Calculated properties

We ran r²SCAN on Fe3Co4Si [Im-3m] and found that its volumetric mass density is 7.96 g cm⁻³, its formation energy ΔEcp relative to the most competing phases is 23 meV atom⁻¹, its cohesive energy per atom is 4.99 eV/atom and its density of states at the Fermi level is 0.29 per eV per atom.
We ran rev-vdW-DF2 on W2Te3 [C2/m] and found that its volumetric mass density is 9.98 g cm⁻³, its formation energy ΔEcp relative to the most competing phases is 92 meV atom⁻¹ and its density of states at the Fermi level is 0.31 per eV per atom.
When Sc16Pt48B [Fm-3m] (non-spin-polarized) is calculated with r²SCAN, the volumetric mass density is 16.48 g cm⁻³, the cohesive energy per atom is 6.40 eV/atom and the density of states at the Fermi level is 0.634 per eV per atom.
When W3ReC4 [Fmm2] is calculated with r²SCAN, the volumetric mass density is 15.87 g cm⁻³, the formation energy ΔEcp relative to the most competing phases is 17 meV atom⁻¹, the cohesive energy per atom is 7.87 eV/atom and the density of states at the Fermi level is 0.18 per eV per atom.
We ran r2SCAN+rVV10 on Ga15PbSnSb15 [Cm] and found that its volumetric mass density is 5.71 g cm⁻³, its formation energy ΔEcp relative to the most competing phases is 32 meV atom⁻¹ and its cohesive energy per atom is 3.08 eV/atom.
We ran r²SCAN on BaUP2 [R-3m] and found that its volumetric mass density is 6.40 g cm⁻³, its formation energy ΔEcp relative to the most competing phases is -7 meV atom⁻¹, its cohesive energy per atom is 4.87 eV/atom and its density of states at the Fermi level is 0.62 per eV per atom.
When FeNi3Ge4 [Pm] is calculated with r²SCAN, the volumetric mass density is 8.12 g cm⁻³, the formation energy ΔEcp relative to the most competing phases is 37 meV atom⁻¹, the cohesive energy per atom is 4.44 eV/atom and the density of states at the Fermi level is 0.36 per eV per atom.
We ran r²SCAN on Ti2WZn [Fm-3m] and found that its volumetric mass density is 9.21 g cm⁻³, its formation energy ΔEcp relative to the most competing phases is 78 meV atom⁻¹, its cohesive energy per atom is 4.79 eV/atom and its density of states at the Fermi level is 0.94 per eV per atom.
We ran r²SCAN on Zr2NbGe2 [Immm] and found that its volumetric mass density is 7.41 g cm⁻³, its formation energy ΔEcp relative to the most competing phases is 176 meV atom⁻¹, its cohesive energy per atom is 5.79 eV/atom and its density of states at the Fermi level is 0.67 per eV per atom.
We ran r2SCAN+U on Ba5Mo4O16(AsO4) [P-1] and found that its volumetric mass density is 4.87 g cm⁻³ and its formation energy ΔEcp relative to the most competing phases is 41 meV atom⁻¹.
When AgCuMgSiTe3Se [P1] is calculated with r2SCAN+rVV10, the volumetric mass density is 5.19 g cm⁻³, the formation energy ΔEcp relative to the most competing phases is 62 meV atom⁻¹ and the cohesive energy per atom is 3.40 eV/atom.
When Sr3Ni4Ir2As6 [Immm] is calculated with r²SCAN, the volumetric mass density is 7.72 g cm⁻³, the formation energy ΔEcp relative to the most competing phases is 29 meV atom⁻¹, the cohesive energy per atom is 4.39 eV/atom and the density of states at the Fermi level is 0.50 per eV per atom.
We ran r²SCAN on Y2Co2O7 [Fd-3m] and found that its volumetric mass density is 5.73 g cm⁻³ and its cohesive energy per atom is 5.79 eV/atom.
When Ta4PtZn2 [P6222] is calculated with r²SCAN, the volumetric mass density is 15.39 g cm⁻³, the formation energy ΔEcp relative to the most competing phases is 55 meV atom⁻¹, the cohesive energy per atom is 6.05 eV/atom and the density of states at the Fermi level is 0.66 per eV per atom.
When Sc4Te4Se [C2/m] is calculated with r2SCAN+rVV10, the volumetric mass density is 5.44 g cm⁻³, the formation energy ΔEcp relative to the most competing phases is 34 meV atom⁻¹, the cohesive energy per atom is 4.78 eV/atom and the density of states at the Fermi level is 0.47 per eV per atom.
When Pr2VO4(AsO4) [I-4m2] is calculated with r2SCAN+rVV10, the volumetric mass density is 5.09 g cm⁻³ and the formation energy ΔEcp relative to the most competing phases is 11 meV atom⁻¹.
When Ti2Nb3O7(PO4)3 [P2/c] is calculated with r²SCAN, the volumetric mass density is 4.11 g cm⁻³ and the formation energy ΔEcp relative to the most competing phases is 34 meV atom⁻¹.
We ran r²SCAN on GeSiB5 [C2] and found that its volumetric mass density is 3.41 g cm⁻³, its formation energy ΔEcp relative to the most competing phases is 40 meV atom⁻¹ and its cohesive energy per atom is 5.61 eV/atom.
When RuIrTe4 [P21/c] is calculated with r2SCAN+rVV10, the volumetric mass density is 10.01 g cm⁻³, the formation energy ΔEcp relative to the most competing phases is 34 meV atom⁻¹, the cohesive energy per atom is 4.39 eV/atom and the density of states at the Fermi level is 0.64 per eV per atom.
We ran r²SCAN on BeAl2SnN4 [Pc] and found that its volumetric mass density is 4.60 g cm⁻³, its formation energy ΔEcp relative to the most competing phases is 42 meV atom⁻¹ and its cohesive energy per atom is 5.20 eV/atom.
We ran r²SCAN on ScGaO3 [Pna21] and found that its volumetric mass density is 4.78 g cm⁻³, its formation energy ΔEcp relative to the most competing phases is 21 meV atom⁻¹ and its cohesive energy per atom is 6.03 eV/atom.
When LaSi (orthorhombic, Pnma) is measured, the density is 5.386 g/cm³ (X-ray density). When LaSi [Cmcm] is calculated with r²SCAN, the volumetric mass density is 5.35 g cm⁻³, the formation energy ΔEcp relative to the most competing phases is -32 meV atom⁻¹, the cohesive energy per atom is 5.11 eV/atom and the density of states at the Fermi level is 0.46 per eV per atom.
We ran r²SCAN on Dy5Ga3O12 [Ia-3d] and found that its volumetric mass density is 7.82 g cm⁻³ and its formation energy ΔEcp relative to the most competing phases is 34 meV atom⁻¹.
We ran r²SCAN on Ta2NbB6 [P-3m1] and found that its volumetric mass density is 9.80 g cm⁻³, its formation energy ΔEcp relative to the most competing phases is 56 meV atom⁻¹, its cohesive energy per atom is 7.31 eV/atom and its density of states at the Fermi level is 0.10 per eV per atom.
We ran r²SCAN on La4Nd2O9 [P-3m1] and found that its volumetric mass density is 6.79 g cm⁻³ and its formation energy ΔEcp relative to the most competing phases is 5 meV atom⁻¹.
We ran r²SCAN on CoNi4Al3 [Cmmm] and found that its volumetric mass density is 6.79 g cm⁻³, its formation energy ΔEcp relative to the most competing phases is 31 meV atom⁻¹, its cohesive energy per atom is 4.77 eV/atom and its density of states at the Fermi level is 0.37 per eV per atom.
In the lab, LiMnPO4 (Pnma) shows a density of 3.34 g/cm³ (lithiophilite, specific gravity). When olivine LiMnPO4 is calculated with r2SCAN+U, the volumetric mass density is 3.46 g cm⁻³ and the formation energy ΔEcp relative to the most competing phases is -14 meV atom⁻¹.
When CsYSe2 [P63/mmc] is calculated with r²SCAN, the volumetric mass density is 4.85 g cm⁻³, the formation energy ΔEcp relative to the most competing phases is -80 meV atom⁻¹ and the cohesive energy per atom is 4.50 eV/atom.
We ran r2SCAN+rVV10 on K2Ni9In2Sn5 [P-3m1] and found that its volumetric mass density is 7.07 g cm⁻³, its formation energy ΔEcp relative to the most competing phases is 67 meV atom⁻¹, its cohesive energy per atom is 3.98 eV/atom and its density of states at the Fermi level is 0.65 per eV per atom.
We ran r2SCAN0 on Ca7CuMg16F48 [C2/m] and found that its volumetric mass density is 3.00 g cm⁻³ and its formation energy ΔEcp relative to the most competing phases is 49 meV atom⁻¹.
When Li2Ta5Os3Ir3Al2Sn3 [C2] is calculated with r²SCAN, the volumetric mass density is 13.73 g cm⁻³, the formation energy ΔEcp relative to the most competing phases is 113 meV atom⁻¹ and the cohesive energy per atom is 6.37 eV/atom.
When KZr2Ir2Pt2AlAs2 [R-3m] is calculated with r²SCAN, the volumetric mass density is 9.90 g cm⁻³, the cohesive energy per atom is 5.63 eV/atom and the density of states at the Fermi level is 0.288 per eV per atom.